Calculations on ScPt2Sn (#225) with r2SCAN meta-GGA (remark: without LO-TO splitting) yield a highest Γ-point phonon frequency of 210 cm^-1.
With PET-OMAD-S (machine-learned potential), we obtain for Li2PtAl (#216) (remark: without LO-TO splitting) a highest Γ-point phonon frequency of 441 cm^-1.
With PET-MAD-S 1.6 (machine-learned potential), we obtain for BeHgS2 (P3m1) (remark: without LO-TO splitting) a highest Γ-point phonon frequency of 599 cm^-1.
With SCC-DFTB (tight binding), we obtain for hexagonal close-packed Ag (remark: without LO-TO splitting) a highest Γ-point phonon frequency of 106 cm^-1.
Calculations on YAs (#225) (on the lattice of YSb) with GGA-PBE (remark: without LO-TO splitting) yield a highest Γ-point phonon frequency of 102 cm^-1.
Calculations on SrMg2Sb2 (#164) with GGA-PBEsol (remark: without LO-TO splitting) yield a highest Γ-point phonon frequency of 238 cm^-1.
With GGA-PBEsol, we obtain for ScGa2AlN4 (P-4m2) (remark: without LO-TO splitting) a highest Γ-point phonon frequency of 744 cm^-1.
Calculations on HfZrCN (P4/mmm) with GGA-PBEsol (remark: without LO-TO splitting) yield a highest Γ-point phonon frequency of 549 cm^-1.
With GGA-PBEsol, we obtain for K2NiF4-type K2MgF4 (remark: without LO-TO splitting) a highest Γ-point phonon frequency of 485 cm^-1.
Calculations on WRhCo2 (#123) with MACE-MPA-0 (machine-learned potential) (remark: without LO-TO splitting) yield a highest Γ-point phonon frequency of 254 cm^-1.
With PET-OMAD-S (machine-learned potential), we obtain for AlB2-type NbB2 (#191) (at 8 GPa) (remark: without LO-TO splitting) a highest Γ-point phonon frequency of 800 cm^-1.
Calculations on YScGaN3 (#156) with PET-OMat-S+D3(BJ) (machine-learned potential) (remark: without LO-TO splitting) yield a highest Γ-point phonon frequency of 618 cm^-1.